Computed values

compound	symmetry	functional	remark	result
Li7NdC2	P4/mmm	r2SCAN+rVV10	4f moments left out	highest magnetic moment on any atom 0.03 Bohr magnetons; μ0M 0.03 T; magnitude of the spin polarization at the Fermi level 1 %; ferromagnetic stabilization energy relative to the lowest competing magnetic order 31 meV per magnetic atom
trigonal SnPO₃	P-3	r2SCAN+rVV10	-	cell volume per atom 17.1 A^3/atom